CoPdNi4 [P3m1], +2.4% uniaxial strain along [11-20] by EAM (force field) (remark: without LO-TO splitting) => top optical phonon 305 cm-1
GaHf2C [P63/mmc, no. 194] by r²SCAN (remark: without LO-TO splitting) => top optical phonon 596 cm-1
C4F12P2 [P-1, no. 2], 1.5 GPa by r2SCAN+D3(BJ) (remark: without LO-TO splitting) => top optical phonon 1194 cm-1
Au3Ti2 [C2/m, no. 12] by HSE (remark: doubtful; without LO-TO splitting) => top optical phonon 230 cm-1
Al6Sn5 [R-3c] by MACE-MPA-0 (machine-learned potential) (remark: without LO-TO splitting) => top optical phonon 262 cm-1
BiGa3SeTe5 [Cm, no. 8], using the BiSb3SeTe5 cell parameters by rVV10 (remark: without LO-TO splitting) => top optical phonon 200 cm-1
Zn6S2TeSe3 [P1, no. 1], -0.75% uniaxial deformation along [001] by GGA-PBEsol (remark: without LO-TO splitting) => top optical phonon 312 cm-1
KHBr2 [R-3m, no. 166] by SevenNet-0 (machine-learned potential) (remark: without LO-TO splitting) => top optical phonon 671 cm-1
LaMg6Ca [P-6m2, no. 187] by GGA-PBEsol (remark: without LO-TO splitting) => top optical phonon 226 cm-1
Mg2Er [Fd-3m] by HSE (remark: doubtful; without LO-TO splitting) => top optical phonon 341 cm-1
V2WC2 [R-3m, no. 166] by GGA-PBEsol (remark: without LO-TO splitting) => top optical phonon 650 cm-1
Cu2GeS3 [Imm2, no. 44] by r²SCAN (remark: without LO-TO splitting) => top optical phonon 397 cm-1
Mg3CdCu2 [P4/mmm] by GGA-PBEsol (remark: without LO-TO splitting) => top optical phonon 290 cm-1
Mo2IrSi3 [P4/mmm] by HSE (remark: without LO-TO splitting) => top optical phonon 383 cm-1
NbGaO4 [I-4, no. 82] by GGA-PBEsol (remark: without LO-TO splitting) => top optical phonon 1014 cm-1
AlVNb6 [Pm-3, no. 200] by GGA-PBEsol (remark: without LO-TO splitting) => top optical phonon 309 cm-1
t-Se by vdW-DF2 (remark: doubtful: it relaxed to a cell whose proportions differ from the given one's by over 8%; without LO-TO splitting) => top optical phonon 198 cm-1; vs lab value: highest zone-centre phonon = 237 cm⁻¹ (trigonal, A1 mode, Raman scattering)
ScRbO2 [P63/mmc, no. 194], 3 GPa by HSE (remark: without LO-TO splitting) => top optical phonon 624 cm-1
PtZr2H2 [I4/mmm, no. 139] by HISS (remark: without LO-TO splitting) => top optical phonon 1191 cm-1
RbTl2TaO4 [Cm] by GGA-PBEsol (remark: without LO-TO splitting) => top optical phonon 839 cm-1
InNi6Ta [P4/mmm, no. 123] by GGA-PBEsol (remark: without LO-TO splitting) => top optical phonon 264 cm-1
MgLa2HfO6 [R3] by GGA-PBEsol (remark: without LO-TO splitting) => top optical phonon 703 cm-1
Al3PtRu2 [Cmmm, no. 65], 4.5 GPa by GGA-PBEsol (remark: without LO-TO splitting) => top optical phonon 364 cm-1
CH4 [C2/c] by CHGNet 0.3.0+D3(BJ) (machine-learned potential) (remark: without LO-TO splitting) => top optical phonon 2865 cm-1
SnBaK2I6 [R3, no. 146], +0.8% uniaxial deformation along [11-20] by HSE (remark: without LO-TO splitting) => top optical phonon 105 cm-1
CuPt4 [I4/m] by PET-MAD-S 1.6 (machine-learned potential) (remark: without LO-TO splitting) => top optical phonon 179 cm-1
InLa2Te [Cmcm, no. 63] by HSE (remark: without LO-TO splitting) => top optical phonon 148 cm-1
Zn6Se5O [Pm], on the lattice of Zn6S5O by r²SCAN (remark: without LO-TO splitting) => top optical phonon 524 cm-1
Ga5N2As3 [R3m, no. 160], using the Ga5N2P3 cell parameters by r²SCAN (remark: without LO-TO splitting) => top optical phonon 671 cm-1
MgRhCuGa [Pmmm] by MACE-MPA-0 (machine-learned potential) (remark: without LO-TO splitting) => top optical phonon 293 cm-1
KCu3S2 [P-3m1] by r²SCAN (remark: without LO-TO splitting) => top optical phonon 436 cm-1
CuZr2Hf [P4/mmm, no. 123] by HSE (remark: without LO-TO splitting) => top optical phonon 172 cm-1